We ran DFT-r2SCAN on CaGaAsF in No. 166 (remark: with a line 87% as strong at 220 cm⁻¹) and found that its frequency ω of the phonon with the highest infrared intensity is 310 cm-1.

We ran DFT-r2SCAN on CaGa<sub>2</sub>Te<sub>4</sub> in No. 97 (remark: with a line 98% as strong at 110 cm⁻¹) and found that its frequency ω of the phonon with the highest infrared intensity is 183 cm-1.

We ran DFT-r2SCAN on CaLaH<sub>4</sub>F in No. 160 (remark: with a line 96% as strong at 693 cm⁻¹) and found that its frequency ω of the phonon with the highest infrared intensity is 664 cm-1.